Computed values

Au4Ag3In2 in C2/m, (100) surface, 8.8 Å film | TM | work function: 4.24 eV
Co₂HfSi₂ in I4/mmm, tetragonal, Fe_Co center, on 1 of 10 sublattice sites | HSE06 | substitution energy: 0.90 eV
NbMo₂Se₆, Nb_Mo× center (site 2 of 2) in a sheet, 27-atom cell, μ_i = μ_i(pure element) | PET-OMat-S (machine-learned potential) | formation energy: -0.40 eV
Rb3NaRu2O8 in P-3m1, neutral Rb vacancy (6-fold site), 42-atom cell | r2SCAN+D3(BJ)-ATM | net spin moment of the cell: 11 μB | largest spin moment on one atom: 0.824 μB
Ti₂Pt₂Se₅Te₃ in P3m1, trigonal, V_Se× center (site 1 of 5), 36-atom cell, μ_i = μ_i(pure element) | PET-OMat-S (machine-learned potential) (remark: doubtful: it includes the strain energy of another functional's geometry) | formation energy: 1.44 eV
ZrGaSe in P4/nmm | r2SCAN+SOC | density of states within about 0.4 eV of the Fermi level: 0.465 states/eV per atom
PbClI in P4/nmm, tetragonal, (100) surface, film 11.8 angstroms in thickness | PET-MAD-S 1.6 (machine-learned potential) | surface energy: 0.12 J/m²
L21 ScNi₂Ga, V_Sc× center, 32-site supercell | LDA | density of states within about 0.4 eV of the Fermi level: 0.722 states/eV per atom